Calculated properties

Task: estimate the r2SCAN+rVV10 result for a shorted capacitor of wurtzite AlN (0001) between Ni-ended NiSi2(001) electrodes (8 cation planes thick, fluorite-type NiSi2 strained to fit the film, abrupt single-domain model, polarized from bottom to top, with one N vacancy in the outermost layer at the top interface, one per 75 Å², neutral cell) (remark: not checked against measurements; an electrode reconstructed).
Answer: distance between the vacant site and its nearest Ni neighbour in the relaxed structure 2.05 Å and distance between the vacant site and its nearest Al neighbour in the relaxed structure 1.95 Å